DFT results

Compound & System & Theory & Remark & Result \\
\hline
nitrogen replacing a dangling-bond silicon atom back-bonded to three silicon atoms close to the Si(001)–Si2N2O interface & at a depth of 1.0 Å in the Si from interface 2 & hybrid DFT (HSE06) & one site in one model; not checked against measurements & passivation reaction energy (negative if exothermic) exchanging atoms with N2 molecules and Si (Fermi level at mid-gap of Si) 0.25 eV \\
Si dangling bond (backed by three C) with N in place of the Si near the interface of SiO2 on the polar faces of 4H-SiC (model 3) & depth 0.7 Å in the 4H-SiC, SiO2 on Si-face (0001), interface 1 & HISS & one site in one model; not checked against measurements & passivation reaction energy (negative if exothermic) exchanging atoms with N2 molecules and Si (Fermi level at mid-gap of 4H-SiC) 3.36 eV \\